Calculated properties

## CmTaO$_{4}$ (C2/c)
r2SCAN results
calculated band gap: 3.9 eV

## Ce1 Cs3 Er2 S6 (C2/m)
HSE06 results
remark: 4f levels left out
calculated band gap: 2.8 eV

## C$_{5}$H$_{7}$CdCl$_{2}$NO$_{2}$ (P2$_{1}$2$_{1}$2$_{1}$)
HSE06 results
calculated band gap: 4.6 eV

## Er1 Nd2 Se6 Tl3 (C2/m)
HSE06 results
remark: 4f levels left out
calculated band gap: 1.6 eV

## Cl8 Li2 Pu1 Sr1 (P2/m)
HSE06 results
calculated band gap: 2.5 eV

## Al1 Cu6 Sc1 (Pm$\bar{3}$)
r2SCAN results
calculated band gap: 0.0 eV

## Ge1 Hf1 Se6 (C2/m)
HSE06 results
calculated band gap: 0.7 eV

## VCr14Mn (Cmmm)
HSE06 results
calculated band gap: 0.0 eV